Computed values

Experiment gives MgO (Fm-3m) an ionisation energy of 6.7 eV (MIES). PBE gives MgO(110) (d_slab = 22.5 Å) an ionization potential of 4.7 eV.